crystal & system & method & remark & intrinsic coercive field from the path's steepest slope (forward) [MV/cm] & intrinsic coercive field from the path's steepest slope (backward) [MV/cm] \\
\hline
wurtzite-structure GaN with 33.3% of its cation sites occupied by Y & unstressed, one Ga$_{32}$Y$_{16}$N$_{48}$ SQS, uniform polarity inversion across the flat-layer hexagonal state & r2SCAN+rVV10 & this method missed its lab check; real films switch at far lower fields & 22.6 & 23.2 \\
Gd-doped polar orthorhombic Hf$_{0.5}$Zr$_{0.5}$O$_2$ (Pca2₁) with Gd on 6.25% of cation sites and charge-compensating vacancies on 1.56% of O sites & (001) film, -1% biaxial strain, Hf$_{15}$Zr$_{15}$Gd$_2$O$_{63}$ SQS cell, homogeneous polarization switching via Pbcm with O crossing the cation planes & LDA & the same calculation in r2SCAN+rVV10 missed its lab check; real films switch at far lower fields & 18.5 & 18.2 \\
polar orthorhombic (Pca2_1) HfO$_2$, Gd on 6.25% of cation sites, Ce on 3.12% of cation sites, compensating O vacancies on 1.56% of O sites & zero stress, single Hf$_{29}$Gd$_2$CeO$_{63}$ SQS cell, homogeneous polarization switching with polar and spacer layers interchanged & PBEsol & the same calculation in r2SCAN+rVV10 missed its lab check; another path to the same state is lower; real films switch at far lower fields & 15.4 & 11.2 \\
Pb-doped polar orthorhombic Hf$_{0.5}$Zr$_{0.5}$O$_2$ (Pca2₁) with Pb on 9.38% of cation sites and charge-compensating vacancies on 4.69% of O sites & zero stress, single Zr$_{15}$Hf$_{14}$Pb$_3$O$_{61}$ SQS cell, homogeneous polarization switching with polar and spacer layers interchanged & r2SCAN+rVV10 & this method missed its lab check; real films switch at far lower fields & 7.7 & 2.6 \\
wurtzite AlN with Zn on 16.7% of the cation sites and Zr on 16.7% of the cation sites & stress-free, one quasi-random Al32Zn8Zr8N48 cell, uniform polarization reversal through the layered hexagonal structure & r2SCAN & the same calculation in r2SCAN+rVV10 missed its lab check; real films switch at far lower fields & 21.9 & 21.5 \\
Ca/Zr co-substituted wurtzite GaN with cation-site fractions of 12.5% Ca and 12.5% Zr & unstressed, one Ga$_{36}$Ca$_6$Zr$_6$N$_{48}$ SQS, uniform polarity inversion across the flat-layer hexagonal state & PBEsol & the same calculation in r2SCAN+rVV10 missed its lab check; real films switch at far lower fields & 22.3 & 22.6 \\
hexagonal wurtzite AlN with a cation-site Zn fraction of 8.33% and an anion-site O fraction of 8.33% & unstressed, one Al$_{44}$Zn$_4$N$_{44}$O$_4$ SQS, uniform polarity inversion across the flat-layer hexagonal state & LDA & the same calculation in r2SCAN+rVV10 missed its lab check; real films switch at far lower fields & 27.8 & 26.7 \\
Zn/Zr co-substituted wurtzite AlN with cation-site fractions of 12.5% Zn and 12.5% Zr & unstressed, one Al$_{36}$Zn$_6$Zr$_6$N$_{48}$ SQS, uniform polarity inversion across the flat-layer hexagonal state & r2SCAN & the same calculation in r2SCAN+rVV10 missed its lab check; real films switch at far lower fields & 22.7 & 22.9 \\
polar orthorhombic ZrO$_2$ containing Si on 3.12% of cation sites and uncompensated V_O on 3.12% of O sites & zero stress, single Zr$_{31}$SiO$_{62}$ SQS cell, homogeneous polarization switching with polar and spacer layers interchanged & r2SCAN & the same calculation in r2SCAN+rVV10 missed its lab check; real films switch at far lower fields & 8.9 & 5.1 \\
Sc-doped polar orthorhombic Hf$_{0.5}$Zr$_{0.5}$O$_2$ (Pca2₁) with Sc on 6.25% of cation sites and charge-compensating vacancies on 1.56% of O sites & (111) film, -1% biaxial strain, Hf$_{15}$Zr$_{15}$Sc$_2$O$_{63}$ SQS cell, homogeneous polarization switching via Pbcm with O crossing the cation planes & LDA & the same calculation in r2SCAN+rVV10 missed its lab check; real films switch at far lower fields & 18.0 & 17.9 \\
polar orthorhombic (Pca21) HfO2 with Mo on 6.25% of the cation sites and compensating vacancies on 3.12% of the cation sites & stress-free, one quasi-random Hf29Mo2O64 cell, uniform polarization reversal with the polar and spacer layers swapping roles & LDA & the same calculation in r2SCAN+rVV10 missed its lab check; another path to the same state is lower; real films switch at far lower fields & 18.2 & 17.8 \\
Al-doped polar orthorhombic Hf$_{0.5}$Zr$_{0.5}$O$_2$ (Pca2₁) with Al on 6.25% of cation sites and charge-compensating vacancies on 1.56% of O sites & -2% biaxially strained (001) film, disorder represented by a single Hf$_{15}$Zr$_{15}$Al$_2$O$_{63}$ SQS, concerted polarization flip along the tetragonal pathway & r2SCAN+rVV10 & this method missed its lab check; real films switch at far lower fields & 10.1 & 6.3 \\
polar o-phase HfO$_2$ with Zr replacing 25% of the cations plane by plane, in adjacent cation planes normal to its a axis & stress-free Hf$_{24}$Zr$_8$O$_{64}$ supercell, uniform ferroelectric switching through the tetragonal phase & r2SCAN & the same calculation in r2SCAN+rVV10 missed its lab check; real films switch at far lower fields & 16.9 & 16.7 \\
anion-doped polar o-HfO$_2$ with 3.12% of the anion sites occupied by N and 1.56% of the O sites vacant as charge compensation & uniform P → −P switching, O through the cation planes via Pbcm, unstressed Hf$_{32}$O$_{61}$N$_2$ cell & PBEsol & the same calculation in r2SCAN+rVV10 missed its lab check; real films switch at far lower fields & 20.7 & 20.2 \\
polar orthorhombic (Pca21) ZrO$_2$ & (001) film at -2% in-plane biaxial strain, single-domain switching, cross-plane oxygen motion through Pbcm & PBEsol & the same calculation in r2SCAN+rVV10 missed its lab check; real films switch at far lower fields & 14.6 & 14.5 \\
Ce-doped polar orthorhombic HfO$_2$ (Pca2₁) with Ce on 12.5% of cation sites & zero stress, single Hf$_{28}$Ce$_4$O$_{64}$ SQS cell, homogeneous polarization switching with polar and spacer layers interchanged & r2SCAN & the same calculation in r2SCAN+rVV10 missed its lab check; another path to the same state is lower; real films switch at far lower fields & 12.6 & 11.4 \\